DFT results

Compound, Symmetry, Theory, Remark, Formation energy referenced to the P-6m2 phases of WN and WP [meV/atom]
W3P2N, P-62c, mBEEF, doubtful: the cell and its end members may not have kept one structure, 250.3